DFT results

With PET-MAD-S 1.6 (machine-learned potential), we obtain for a V_Sc⁰ center in ScZrRu2 (Fm-3m) (supercell size: 32 atoms, reference: pure elements) a formation enthalpy of 4.78 eV.
Calculations on the (11-20) facet of NbW2AlN4 (P3m1) (4.5 Å thick film) with PET-OMat-S (machine-learned potential) yield an E_surf of 1.37 J m-2.
Calculations on a two-dimensional crystal of HfTeSe4 (P2/m) (4-layer) with vdW-DF2 yield a calculated direct band gap of 0.902 eV.
When undoped ZnTiO3 (R-3) is measured, the band gap is 3.06 eV. Calculations on a Cd_Zn center in hexagonal ZnTiO3 (Cd doping level: 12.5%) with HSE06 yield a calculated max. energy gap near E_F of 4.834 eV and a calculated energy separation between the highest filled and lowest empty states of 4.834 eV.